Simulation summary

With r2SCAN+rVV10, we obtain for C10H10CuN6O6 in #2 a net spin moment of 0.0 μB/atom.